cadmium mercury zinc telluride (Cd₂HgZnTe₄) [Pm, no. 6] by SCAN+rVV10 (remark: doubtful: it includes the strain energy of another functional's geometry) -> ΔE_mix vs. Pm Cd₃ZnTe₄ and Pm Hg₃ZnTe₄ 2.018 meV/atom